crystal; space group; case; theory; remark; magnetic moment [μB/atom]
CoPd2; Immm; +1.5% biaxial strain in the (001) plane; DFT (PBEsol); -; 0.9
Na2LiFeH6; #164; parallel spin alignment; r2SCAN meta-GGA; -; 0.1
ScHf2Fe9; R-3m; -; DFT (PBEsol); -; 1.1
Mn7PdN2; #123; -; r2SCAN meta-GGA; "not the ground state; doubtful: the cells may be in different spin or electronic states, so their differences needn't come from the stated change"; 2.0
Sc5CoGa4; #123; -; PBEsol+SOC; -; 0.1
Fe5Co2; #12; -; TM; -; 2.3
Co3Cu3C2; #155; -; r2SCAN meta-GGA; -; 0.2
Fe7Sn; #139; -; r2SCAN meta-GGA; -; 2.2
HfMnIrGe; #216; fixed TiMnIrGe cell; MS2; -; 0.0
MnRhCoAl; #216; -; DFT-LDA; -; 1.0
NiPt2Cu4; R3m; -; DFT (PBEsol); -; 0.1
CrFe2ZnN; #123; -; PBEsol+SOC; -; 0.6
Cu5Co3PtNi; #99; -; LDA (VWN); -; 0.5
Sr2NiO2Cl2; #139; ferromagnetic; DFT (PBEsol); -; 0.1
LaMnPtGe2; #119; -; HSE06 hybrid DFT; -; 0.0
Sc5Co4Ge; #123; -; HSE03; -; 0.2
LaNi4Ag; #216; fixed LaPt4Ag cell; SCAN; -; 0.3
ZrFe5B2; #71; ferromagnetic; DFT-LDA; -; 1.0
Ba2MnSeO6; #123; fixed Ba2MnTeO6 cell; r2SCAN+rVV10; -; 0.4
wolframite-type manganese molybdate; -; under biaxial strain of -2.25% in the (001) plane; PBEsol+U; -; 0.8
Cr2TiW2N5; P3m1; -; DFT (PBEsol); -; 0.1
Sr3CuPtO6; #15; -; DFT-LDA; -; 0.0
Co5Ge; #164; at 5 gigapascals; DFT (PBEsol); -; 1.1
Ca2Co3As4; P4mm; -; PBEsol+SOC; -; 0.1
Co4GeSi; #123; -; DFT-LDA; -; 0.2
Fe6InSi; R-3m; -; WC; -; 1.4
Ba2CrNbO6; #225; +1.6% uniaxial strain parallel to [111]; r2SCAN+rVV10; not the ground state; 0.3
Ca2MgCo2; #71; -; r2SCAN+SOC; -; 0.3
NaNdO2; #166; at 6 gigapascals; r2SCAN meta-GGA; -; 0.8
HfTiCoIn; #99; +2% strain along [110], no Poisson relaxation; SOGGA; -; 0.1
MgCoAu2B; P4/mmm; -; r2SCAN meta-GGA; -; 0.3
Cr2Co3Ir3; #69; -; SOGGA; doubtful; 0.1